Calculated properties

We ran HSE06 ΔSCF on r2SCAN+rVV10 geometries on a C atom (bonded to H, O and 2 C) of intact adsorbed iPrOH on bare hexagonal La2O3(0001) (coverage 0.83 per nm²) (remark: its lab check passed, but had no case like this; a little less sure, as it converged slowly) and found that its C 1s binding energy (referenced to the vacuum level of the adsorbate-free surface, calibrated to one measured line) is 291.20 eV.
We ran ωB97X-D3(BJ) on the reaction of Rh(OH)2F4 with H2O to form Rh(OH)3F3 and HF in the gas phase and found that its molar reaction entropy ΔrS at T = 298 K and p = 1 bar is -12.1 J/(mol K) and its ΔZPE of reaction is 4.0 kJ/mol.
We ran TASK on r2SCAN geometries on bulk GaSb (F-43m) in which 3.12% of the antimony sites are occupied by germanium (impurity density 5.5×10²⁰ cm⁻³) (periodically arranged neutral impurities, cell dimensions from r2SCAN+rVV10 for the undoped crystal, no spin-orbit interaction) (remark: not checked against measurements) and found that its free-hole density normalized to the dopant density (p/N_dop) is 1.
We ran HSE06 on r2SCAN geometries on an O atom (bonded to 1 Ga and 2 Zn; 3.28 Å from the defect) at an O vacancy with one H 3.5 Å away (charge -1; as H on metal; the missing O was bonded to 1 In and 3 Zn; the metals nearest to the vacant site are In at 1.6 Å, In at 1.8 Å, Zn at 2.0 Å, Zn at 3.6 Å and In at 3.9 Å) in a-InGaZnO4 model prepared by cooling at 270 K/ps (remark: such values missed their lab check; a learned potential made the glass; metals trap two of the electrons, and in HSE06 such forms are almost never as stable as charge +1; includes a lasting rearrangement of the glass) and found that its C_Q(¹⁷O) is 4.49 MHz.
We ran r2SCAN on the recoil ejection of Br from the surface of initially adsorbate-free Mo(110) slab with Br added at an areal density of 7.2 nm⁻² (outward normal impulse on an outermost bromine atom bound to the surface via 3 molybdenum neighbors, 0.84 nm² simulation cell at 0 K) (remark: this method missed its lab check on differences between elements' cohesive energies) and found that its energy to remove a neutral Br atom to infinity without relaxation is 3.74 eV.
When the band of the antisymmetric N-H stretch of weakly hydrogen-bonded NH2 bonded to Si (5 modes per cell) at the reacting site before the step N-MoF5* + NH3 → N-MoF4(NH2)* + HF (earlier: MoF6 binds at N-H and loses F as HF; one surface proton had also moved) on β-Si3N4(0001) with 6.0 NH2/nm² and 6.0 NH/nm² (slab model with a cell area of 1.5 nm²) is calculated with rev-vdW-DF2 (remark: not checked against measurements), the absolute IR intensity A per cell (E-field perpendicular to the surface) is 13 km/mol.
We ran HSE06 on F substituting for O adjacent to S substituting for O in monoclinic HfO2 in P21/c (charge 0, spin 1/2, on the O site with 3 Hf at a mean 2.08 Å and the O site with 3 Hf at a mean 2.08 Å, about C1 symmetry, nucleus: Hf with 6 O at 2.03 to 2.32 Å and 1 S at 2.40 Å, 4.45 Å from the atom with the most spin) (remark: hardly checked against measurements for such a metal; this charge is never the stable one; the orbital term is left out, and may be large; the isotropic part lacks core polarization) and found that its A_iso(¹⁷⁷Hf) is 11.0 MHz and its dipolar ¹⁷⁷Hf hyperfine coupling constant T (A∥ = a_iso + 2T) is 0.49 MHz.
We ran PBEsol on r2SCAN+rVV10 geometries on a shorted capacitor of wurtzite Al0.67Sc0.33N (0001) between Ru-ended RuAl(001) electrodes (8 cation planes thick, ordered alloy with zigzag chains of the rarer cation, CsCl-type RuAl strained to fit the film, abrupt single-domain model, polarized from bottom to top, with one N moved from the film's outermost layer into the electrode at the bottom interface, one per 83 Å², neutral cell) (remark: not checked against measurements; the electrode is strained by up to 5.5%) and found that its total-energy change for uptake of that nitrogen atom by the electrode is 1.51 eV.
We ran r2SCAN on an O atom (bonded to 2 In and 2 Zn; 3.31 Å from the defect) at an O vacancy (charge 0; the missing O was bonded to 1 In and 2 Zn; nearest metals Zn at 1.6 Å, Zn at 1.7 Å, In at 1.8 Å, Zn at 2.8 Å and In at 3.0 Å) in non-crystalline In–Ga–Zn oxide with [In]:[Ga]:[Zn] = 1:1:4 (remark: not checked against measurements; a learned potential made the glass; with the core hole its sign may differ) and found that its initial-state O 1s core-level shift (CLS) from the mean O binding energy in the defect-free film is 0.41 eV and its change in the atom's initial-state O 1s binding energy on introducing the defect is -0.03 eV.
When a Ga atom (bonded to 4 O at 1.81 to 1.86 Å) (the higher in coupling of 2 such) in amorphous In-Ga oxide (In:Ga = 1:5) (defect-free, quenched sample 8) is calculated with HSE06 on r2SCAN geometries (remark: such values missed their lab check; a learned potential made the glass), the gallium-71 quadrupolar coupling C_Q is 23.0 MHz.
We ran optB88-vdW//rev-vdW-DF2 on the reaction SiH3N(CH3)2* → N(CH3)2* + SiH3* on Co/Si-terminated CoSi(100) precovered with 3.4 CO per nm² (periodic surface cell of 1.17 square nanometres) (remark: the same calculation in rev-vdW-DF2 missed its lab check on clean surfaces' barriers; an adsorbed state may be short-lived; it may split as it lands; only an estimate, as no saddle converged) and found that its Ea from the adsorbed reactant is 1.28 eV.
When Mo substituting for Zn in ZnO (spin magnetic moments of 1 and 2 μB in charge states +3 and +2, respectively) is calculated with HISS (remark: such barriers missed their lab check, and real ones can be far lower), the classical barrier for electron capture at charge state +3 (configuration-coordinate diagram) is 0.20 eV, the Eb (Marcus), electron capture, q = +3 is 0.22 eV, the classical hole-capture energy barrier from the crossing of the configuration-coordinate curves, initial charge +2 is 0.01 eV and the non-radiative hole-capture barrier by Marcus theory, starting from charge state +2 is 0.01 eV.
When ZrO2:Y,Mo (6.25 and 3.12 cat%, respectively) in the monoclinic P21/c phase (stress-free, Zr29Y2MoO64 SQS supercell, one configuration) is calculated with r2SCAN (remark: not checked against measurements), the calculated energy gap (counting any defect levels) is 2.2 eV.
When the [Cu(C6H18N4)(H2O)]²⁺ complex in water (square pyramidal, doublet, ligand bound by 4 amine N; ligand, in any protonation state: triethylenetetramine) is calculated with B3LYP-D4/C-PCM with no outer waters, the highest harmonic vibrational frequency is 3837 cm-1.
When Pb substituting for Mg in ordered Mg0.75Cd0.25Te in P-43m (alloy with an ordered atomic arrangement) is calculated with DD-RSH-CAM, the emission FWHM at 300 K for electron capture in charge state +1 is 0.29 eV.
We ran r2SCAN on HSE06 geometries on Al on Y's site next to interstitial H in cubic Y2O3 in Ia-3 (charge 0, spin 1/2, on the Y site with 6 O at a mean 2.28 Å, about C1 symmetry, nucleus: O with 1 H at 1.90 Å and 3 Y at 2.19 to 2.21 Å, 1.9 Å from the atom with the most spin) (remark: this charge is never the stable one; in a test radical the isotropic part was over 25% off the all-electron value) and found that its isotropic part of the ¹⁷O hyperfine tensor is -78.5 MHz and its ¹⁷O dipolar hyperfine coupling T (A∥ = a_iso + 2T) is -42.0 MHz.
We ran r2SCAN+rVV10 on cation-codoped polar orthorhombic ZrO2 containing Sc (12.5% of cation sites) and W (6.25% of cation sites) (mechanically free, single SQS configuration Zr26Sc4W2O64, uniform polarization flip, spacer layers turn polar and polar layers turn into spacers) (remark: not checked against measurements) and found that its end-point energy difference of the switching path (final minus initial) at fixed dopant arrangement is -3.0 meV per formula unit and its half of the polarisation reversal 2P_s along the c-axis is 49.1 μC cm⁻².
When vacancy-mediated migration of Y in Ta2N in P-31m (Ta-site species + V_Ta pair, chemical-potential range cut off by elemental precipitation or spontaneous vacancies, stability against other compounds not imposed) is calculated with PBEsol on r2SCAN geometries (remark: the same calculation in r2SCAN missed its lab check; diffusion in real samples may be far faster), the Ea for diffusion, equilibrium cv, Ta-rich is 6.36 eV and the Ea for diffusion, equilibrium cv, N-rich is 4.78 eV.
We ran r2SCAN on W at the fcc Cu Σ27(115)[1-10] symmetric tilt grain boundary (solute swapped for a Cu atom 2.6 Å from the plane of the boundary, one per 1.00 nm² of boundary area) (remark: this method missed its lab check) and found that its energy of the segregated solute minus that of the solute on a substitutional site in bulk Cu is -0.05 eV.
We ran BEEF-vdW + harmonic transition-state theory on rescaled rev-vdW-DF2 geometries and vibrations on outward diffusion of N at the stepped Rh(211) surface (1.4 N atoms/nm², from its most stable site up to 2.15 Å deep to that on the surface) (remark: the same calculation in rev-vdW-DF2 missed its lab check) and found that its log10 k (k in s⁻¹) at 200 °C is 10.9, its log10 k (k in s⁻¹) at 300 °C is 11.3 and its log10 k (k in s⁻¹) at 400 °C is 11.5.
We ran r2SCAN ΔSCF on r2SCAN+rVV10 geometries on a Cl atom (in Cl3W; bonded to W) of reacted WCl5 (split into Cl3W (on Si) and 2 × Cl (on Si)) on p(2×2) asymmetric-dimer reconstruction of clean Si(100) (0.85 nm⁻² coverage) (remark: its lab check passed, but had no case like this; other products may be lower; less sure, as electrons probably drifted into a level that the hole pulls down) and found that its Cl 2p3/2 binding energy (referenced to the vacuum level of the adsorbate-free surface, calibrated to one measured line) is 203.90 eV.
We ran PBEsol on HSE06 geometries on the Be–vacancy pair in diamond (C) (Q = -3, S = 1/2, point group ~Cs) (remark: not a gapped ground state in this method) and found that its summed spin population Σρ(Be) is 0.01 electrons and its summed spin population Σρ(C) is 0.99 electrons.
When Cu at an interstitial site in GaSb (1×10²⁰ cm⁻³ of defects in the +1 charge state, neglecting phonon-carrier scattering) is calculated with r2SCAN + T-matrix and Boltzmann transport (remark: this method missed its lab check on dopants that give free carriers; the defect's scattering is probably a little low), the mean phonon relaxation rate due to defect scattering at 0.5 THz is 0.032 ns⁻¹, the mean phonon relaxation rate due to defect scattering at 1 THz is 1.1 ns⁻¹, the mean phonon relaxation rate due to defect scattering at 1.5 THz is 30 ns⁻¹, the mean phonon relaxation rate due to defect scattering at 2 THz is 37 ns⁻¹ and the mean phonon relaxation rate due to defect scattering at 3 THz is 70 ns⁻¹.
When the gas-phase ligand exchange Mo((CH3)3CN)2Cl2 + Si2H6 → MoH((CH3)3CN)2Cl + SiH3SiH2Cl is calculated with PBE0-D3(BJ)//ωB97X-D3(BJ) (remark: not checked against measurements), the enthalpy of activation at 298 K (singlet pathway, from separated reactants) is 70.0 kJ/mol.
When the reactant complex of the gas-phase oxidative addition CuCp + HI → CuHCpI (multiplicity: singlet) is calculated with r2SCAN-D4//ωB97X-D3(BJ) (remark: not checked against measurements), the H − H(separated reactants) at 298 K is -112.2 kJ/mol.
We ran r2SCAN molecular dynamics on one impact of a neutral 50 eV Ar atom on (0001) surface of α-quartz SiO2 with 9.7 geminal silanols per nm², after 6.3 OH/nm² have been substituted by F (normal incidence, impact parameter 0.42 Å to a topmost F and 1.70 Å to H at 0.1 Å below the top, T = 0 K, at maximum force on the projectile) (remark: the total energy wasn't well conserved; one trajectory, not a mean) and found that its kinetic energy of the projectile is 23.31 eV.
We ran PBEsol ΔSCF on r2SCAN+rVV10 geometries on a C atom (in C4H10AlO; bonded to H, O and 2 C) of reacted AlMe2(OiPr) (split into C4H10AlO (on Ga and O) and CH3 (on Ga)) on bare (010) face of beta-Ga2O3 (0.73 nm⁻² coverage) (remark: not checked against measurements; the surface is metastable, as it has a lower form; other products may be lower) and found that its chemical shift of the C 1s binding energy against C with H, O and 2 C neighbours in a free dimethylaluminium isopropoxide (DMAI) molecule is -0.01 eV.
When a Ga atom (bonded to 5 O; 3.74 Å from the defect) at interstitial H (charge +1; as a hydroxyl; nearest metals In at 2.5 Å, In at 2.5 Å, In at 2.8 Å, In at 3.0 Å and In at 3.1 Å) in amorphous In-Ga-O with In:Ga = 2:1 is calculated with LAK on r2SCAN geometries (remark: such values missed their lab check; a learned potential made the glass), the gallium-71 quadrupolar coupling C_Q is 7.9 MHz.
When an F atom (bonded to C; F-C 1.34 Å; one of 3 alike) of intact adsorbed hexafluoroacetylacetone (enol) on bare (0001)-oriented ruthenium surface (0.99 nm⁻² coverage) is calculated with PBEsol ΔSCF on r2SCAN+rVV10 geometries (remark: not checked against measurements), the core-level F 1s binding-energy shift (relative to F bonded to C in gaseous Hhfac, a mean over 3 such atoms, after adding the adsorbate-free surface's work function) is -1.84 eV.
We ran LAK on r2SCAN geometries on a Ga atom (bonded to 4 O; to 5 O without the defect; 3.05 Å from the defect) at an O vacancy holding one H (charge -1; as H on metal; the missing O was bonded to 1 Ga and 3 Zn; nearest metals Ga at 1.8 Å, Zn at 2.6 Å, Zn at 2.6 Å, Zn at 2.7 Å and Ga at 2.8 Å) in amorphous Ga-Zn-O with Ga:Zn = 1:1 (remark: such values missed their lab check; a learned potential made the glass; metals trap two of the electrons; includes a lasting rearrangement of the glass) and found that its gallium-71 quadrupolar coupling C_Q is 22.1 MHz.
When the gas-phase reaction of NiCl2 with CH3CH(CH3)OH giving Ni(CH3CH(CH3)O)Cl and HCl is calculated with ωB97M-V//ωB97X-D3(BJ) (remark: this method missed its lab check on transition metals' reaction enthalpies), the ΔH of reaction at 298 K is 53.0 kJ/mol, the Gibbs free energy of reaction at 100 °C and 1 bar is 53.0 kJ/mol, the Gibbs free energy of reaction at 200 °C and 1 bar is 53.3 kJ/mol, the Gibbs free energy of reaction at 300 °C and 1 bar is 53.6 kJ/mol and the Gibbs free energy of reaction at 400 °C and 1 bar is 53.9 kJ/mol.
We ran r2SCAN+rVV10 on rev-vdW-DF2 geometries on an ordered monolayer of the carboxylic acid C7H6O2 (R-COOH → RCOO* + H*, R = phenyl, H* on a surface anion) on uncoated rutile-phase SnO2(110) (Γ = 3.11 molecules nm⁻², 2/cell) (remark: not checked against measurements; sensitive to the slab's thickness) and found that its average reaction energy per adsorbate (uncoated surface and gas as reference, negative = favourable) is -2.91 eV.